Calculated properties

1. Au2PTe3I2 (Pm), Se substituting for Te (site 3 of 3), under -1% of biaxial strain in the (001) plane (on the ordered crystal's own axes), 16.7% Se: revPBE (remark: doubtful) density of states within about 0.4 eV of the Fermi level 0.387 states/eV per atom
2. monoclinic Al$_{3}$IrRh$_{2}$ (#12), cadmium atom occupying an aluminum lattice site (next to 2 Ir and 6 Rh), site fraction 1/12: PBE (remark: doubtful) density of states within about 0.4 eV of the Fermi level 0.226 states/eV per atom
3. pyrite-type As$_{2}$Pd, copper atom occupying a palladium lattice site, site fraction 1/8: PBEsol density of states within about 0.4 eV of the Fermi level 0.290 states/eV per atom
4. trigonal CGe$_{5}$Si$_{2}$ (#156), indium atom occupying a germanium lattice site (site 4 of 5), 20% In doping: PBEsol density of states within about 0.4 eV of the Fermi level 0.177 states/eV per atom